Calculated properties

At the r²SCAN molecular dynamics level, the recoil ejection of Mg from the surface of fluorinated MgO(111), with 13.1 bridging F per nm² (kick along the outward normal to the Mg atom, which has 3 Mg-O and 3 Mg-F bonds to the surface and lies 0.96 Å below the highest atom, 0.91 nm² cell at 0 K, one trajectory after a recoil of 16.58 eV) shows a maximum restoring force F_max on Mg of 5.10 eV/Å, an outward z-displacement of Mg at max. force of 2.87 Å, an angle between the flight direction and the surface normal as the Mg comes clear of 0 deg, an E∥ of Mg as it clears the surface of 0.00 eV, an instantaneous kinetic energy of the substrate atoms as the Mg breaks clear of 2.34 eV and a greatest atomic displacement in the substrate at the instant the recoiling Mg escapes of 0.62 Å. At the r²SCAN+rVV10 level, the etch reaction SnF4(s) + THF(g) → SnF4(THF)(g) of bulk SnF4 [I4/mmm] shows a total reaction energy per atom removed of 0.93 eV. At the HSE06 on r²SCAN geometries level, a Zn atom (bonded to 4 O; 3.40 Å from the defect) at an O vacancy holding one H (charge +1; as H on metal; the missing O was bonded to 4 Zn; nearest metals Zn at 1.9 Å, Zn at 2.0 Å, Zn at 2.2 Å, Zn at 2.3 Å and Zn at 2.7 Å) in amorphous ternary oxide containing indium and zinc in a mole ratio of 1 to 5 (remark: such values missed their lab check; a learned potential made the glass; the sign means little, as η is near 1) shows a C_Q (e²qQ/h) of ⁶⁷Zn of -22.5 MHz. According to RPBE on r²SCAN geometries, Ag on Zr's site in amorphous Ru50Zr50 (mean over sites) (remark: not checked against measurements; a learned potential made the glass; some hops end in hardly any well; only 1 site gave a value; sites were chosen for an easy hop of the host's atom) has an Em into a neighbouring V_Zr of 0.29 eV. At the DFT-HSE06 level, Si-site B adjacent to a N monovacancy (BSi–VN) in beta-Si3N4 [P6_3/m, hexagonal] (at the N site with 3 Si neighbors (average distance 1.73 Å), spin moment 0 μB in the +2 charge state and 1 μB in the +1 charge state) (remark: one charge is never the lowest (negative U); such values missed their lab check) shows a ΔE_rel at q = +2, initial geometry q = +1 of 1.93 eV, a HR factor, q = +2, starting at the q = +1 geometry of 63, an effective phonon energy ħΩ in charge state +2, along the +2/+1 configuration coordinate of 28 meV, a ΔE_rel at q = +1, initial geometry q = +2 of 2.27 eV, a HR factor, q = +1, starting at the q = +2 geometry of 58 and an effective phonon energy ħΩ in charge state +1, along the +2/+1 configuration coordinate of 37 meV. According to r²SCAN+rVV10, a free-standing (001) film of 6 cation layers cut from antipolar orthorhombic (Pbca) HfO2 (indexed on a 10.0 × 5.2 × 5.0 Å cell, bare, doped with 2 Al for Hf and 1 O vacancy per 52 Å² cell, dopants in the middle layers) (remark: not checked against measurements; the doped film is only metastable; the k-mesh can miss a band edge) has an ionisation energy I measured to the upper of the slab's two vacuum levels of 7.09 eV, an ionization energy of the surface with the lower vacuum level of 6.67 eV, an electron affinity (E_vac − EC), higher-E_vac face of 3.46 eV, a depth of the conduction band minimum below the lower of the two surface vacuum levels of 3.04 eV and a computed band gap (counting any surface states) of 3.63 eV. According to harmonic transition-state theory on optB88-vdW//rev-vdW-DF2, the reaction Co(EtCp)2* → Co(EtCp)* + (EtCp)* on Si-terminated CoSi2(111) precovered with 5.4 Cl per nm² (1.49 nm² cell) (remark: the same calculation in rev-vdW-DF2 missed its lab check on clean surfaces' barriers; the saddle has no imaginary mode on a rigid slab; any barrier to entering the layer is left out; DFT didn't follow the whole path; the saddle is mainly another motion than the bond's breaking; may be too fast, as any rise to the separated fragments isn't counted) has a log10(reaction probability per collision from the gas) at 300 °C, site blocking by the layer ignored of -4.5. According to PBEsol ΔSCF on r²SCAN+rVV10 geometries, an N atom (bonded to 2 C and Hf, and to Si of the surface) of intact adsorbed Hf(NEtMe)4 on amorphous SiO2 with 4.1 F per nm² (coverage 0.69 per nm²) (remark: its lab check passed, but had no case like this; one small patch, and a learned potential made the glass; the surface is metastable, as it has a lower form) has a N 1s core-level binding energy (CLBE, from the surface's pre-adsorption vacuum level, aligned to one measured peak) of 404.88 eV. At the HSE06 ΔSCF on r²SCAN+rVV10 geometries level, a B atom (in B2H6; bonded to 3 H, and to O of the surface) of reacted B2H6 (rearranged) on bare Cu2O(111) surface (surface coverage 0.81 nm⁻²) (remark: not checked against measurements; another termination may be more stable; the surface is metastable, as it has a lower form; includes a rearrangement of the slab; other products may be lower; less sure, as electrons probably drifted into a level that the hole pulls down) shows a B 1s core-level shift (CLS) from the line of B with bonds to 4 H and to B in gas-phase B2H6 of -1.63 eV. At the DFT-HSE06 level, Zr-site Al adjacent to Hf-site W (AlZr–WHf) in ordered Hf0.5Zr0.5O2 [Pc, monoclinic] (polar orthorhombic phase, Hf and Zr on alternating (001) planes, -3 charge state, spin S = 1, ≈C1 symmetry) shows a total spin population on the Al atoms of 0.01 electrons, a total spin population on the Hf atoms of 0.04 electrons, a total spin population on the O atoms of 0.41 electrons, a total spin population on the W atoms of 1.60 electrons and a total spin population on the Zr atoms of -0.06 electrons. According to DFT (LDA), vacancy-compensated P42/nmc ZrO2 with 6.25 cation% Al and 1.56% of the O sites empty (dopants filling adjacent cation layers in sequence, layer normal along c of the polar phase) (Zr30Al2O63 cell at its equilibrium lattice parameters) (remark: the same calculation in r2SCAN+rVV10 missed its lab check) has an energy relative to the polar orthorhombic Pca2_1 phase of -8.9 meV per formula unit. According to HSE06 (relaxed in HSE06), substitutional hydrogen on an oxygen site, H_O, in amorphous aluminum tin zinc oxide (Al:Sn:Zn = 1:2:4) (no. of sampled sites that can trap electrons: 6, Fermi level position: CBM) (remark: a learned potential made the glass; not checked against measurements) has a fraction of sites for which q = +1 is the stable charge state of 83 % and a fraction of sites for which q = -1 is the stable charge state of 17 %. At the DD-PBE0 on r²SCAN+rVV10 geometries level, Ruddlesden-Popper-type Sr4Ti3O10 ((001) film clamped to the lattice of LaNiO3, space group Cmce) (remark: not checked against measurements; the Ruddlesden-Popper cell can't hold tilts that may lower it) shows a computed band gap of 3.69 eV. According to rev-vdW-DF2, an ordered monolayer of the sulfonic acid C12H26O3S (R-SO3H → RSO3* + ½ H2, R = dodecyl) on (111) face of bare platinum (2-molecule cell, 4.28 molecules/nm²) (remark: this kind of calculation missed its lab check; includes a rearrangement of the surface) has a molecular layer thickness, taken as the vertical distance from the uncoated surface's top atom to the layer's top atom, H not counted of 14.5 Å. According to DD-r²SCAN, Zn-site In adjacent to O-site N (InZn–NO) in zincite (ZnO) (global-minimum configuration found for each charge state) (remark: not checked against measurements) has a relaxation volume in charge state +1 with the Fermi level at the valence band maximum of 9.8 Å^3, a relaxation volume in charge state +1 with the Fermi level at the conduction band minimum of 12.3 Å^3, a linear strain dependence of the formation energy under in-plane biaxial tension on (001), defect charge +1, Fermi level pinned at the valence band edge of -166 meV/%, a dE_f/dε for uniaxial stress ∥ [100] (ε > 0 in tension, q = +1, EF = E_VBM, min. over orientations) of -50 meV/% and a formation energy change per unit tensile strain under [100] uniaxial stress, highest value over orientations, q = +1, EF at the valence band maximum of -43 meV/%. At the r²SCAN+rVV10 level, rocksalt-structured GaN with 12.5% of its cation sites taken by Be and 12.5% by Hf (stress-free, Ga36Be6Hf6N48 SQS supercell, one configuration) shows a V per cation of 19.36 Å^3. At the r²SCAN+rVV10 level, SiBr4 on the fully Si–H terminated Si(111) surface (molecular adsorption, coverage 0.87 nm⁻²) shows a minimum non-bonding separation of adsorbate Br from surface H of 3.20 Å and a largest-magnitude change in Br-Si bond length on adsorption (signed) of 0.002 Å. At the DFT (LDA) level, zinc blende GaN with Sr on 4.17% of the cation sites and Sn on 4.17% of the cation sites (stress-free, one quasi-random Ga44Sr2Sn2N48 cell) (remark: not checked against measurements) shows a lattice constant a of 4.516 Å. According to DFT-r2SCAN, a Zn atom (bonded to 4 O; 2.80 Å from the defect) at an O vacancy holding two H (charge 0; as two H on metals; the missing O was bonded to 1 In and 2 Zn; nearest metals Zn at 1.9 Å, In at 2.1 Å, Zn at 2.1 Å, Zn at 2.8 Å and Zn at 3.0 Å) in amorphous mixed oxide of indium, gallium and zinc in the atomic proportions 5:1:6 (remark: not checked against measurements; a learned potential made the glass; includes a lasting rearrangement of the glass; with the core hole its sign may differ) has a ΔEB(Zn 1s, initial state) with respect to the pristine-film Zn average of 0.25 eV and an initial-state chemical shift of the Zn 1s XPS binding energy from the same atom's defect-free value of -0.02 eV. At the HSE06 on r²SCAN geometries level, an H that isn't a hydroxyl's at an O vacancy holding one H (charge 0; with one electron trapped on metals) in InGaZnO4 in a low-density amorphous state at 5.24 g/cm³ (remark: not checked against measurements; a learned potential made the glass; such forms are almost never the stable ones; some sites may ionize in a larger cell; some sites aren't minima in HSE06; some sites have a separate and much higher structure than the next lower charge's) shows an average isotropic ¹H hyperfine coupling constant over 29 sites of 53 MHz, a ¹H hyperfine Fermi contact term (minimum over 29 sites) of 4.0 MHz, a maximum isotropic hfc constant for ¹H (29 sites) of 335 MHz, a SD (1σ) of ¹H a_iso over 29 sites of 66 MHz, a ¹H isotropic hfc, mean over 4 sites where it bonds to 1 Ga of 28 MHz and a ¹H isotropic hfc, mean over 3 sites where it bonds to 2 Ga of 54 MHz. According to rev-vdW-DF2, CH3* on Al/Co-terminated CoAl(110) precovered with 6.6 Al(CH3)/nm² (lateral cell area: 0.91 nm²) (remark: the layer rearranges into a higher form than its reference, and a lower one may exist) has a net QTAIM charge on the adsorbate of -0.37 e, a ΔΦ_ads of -0.03 eV and an upper end of the adsorbate's harmonic vibrational spectrum of 2996 1/cm. At the B3LYP-D4/C-PCM level, the first reaction intermediate formed when the HF2⁻ ion cleaves the Si-Ge bond of SiF3-Ge(GeH3)3 (a model cluster for SiGe) in aqueous solution (3 further explicit waters, etchant at 1 mol/L, associative path; at this point: adduct) shows a length of the Si–Ge bond to the leaving group of 2.393 Å. At the DFT-r2SCAN level, an In atom (bonded to 6 O at 2.12 to 2.53 Å) in amorphous In2O3 (defect-free, quenched sample 5) (remark: such values missed their lab check, which had only other elements; a learned potential made the glass) shows a C_Q(¹¹⁵In) of -153 MHz and an electric field gradient asymmetry parameter of 0.74. According to optB88-vdW on rev-vdW-DF2 geometries, an ordered monolayer of the alcohol C12H26O (R-OH → RO* + H*, R = dodecyl, H* on a surface anion) on bare rutile TiO2(110) (remark: this kind of calculation missed its lab check; sensitive to the slab's thickness; at one density or more, not every molecule is bonded to the surface; at one density or more, protons moved, so the layer isn't quite the equation's product) has a SAM packing density with the lowest energy per adsorbate (2.61 vs 3.49 vs 5.23) of 3.49 molecules/nm².